Calculated properties

formula  case  method  work function Φ [eV]  expt.
tetragonal rutile O₂V(100) slab  11.3 Å slab  r²SCAN  5.72  O2V (P21/c): work function 4.81 eV
Si-II(001) slab  4.6 Å slab  LDA  3.98  Si (Fd-3m): work function 4.85 eV (single crystal, (001) face, 2x1 reconstructed clean surface)
body-centered tetragonal In(001) slab  10.8 Å slab  GGA-PBE  3.98  In (tetragonal, I4/mmm): work function 4.12 eV
trigonal Te(10-11) slab  8.4 Å slab  PBE+D3(BJ)  5.23  Te (P3121): work function 4.7 eV (polycrystal, preferred literature value)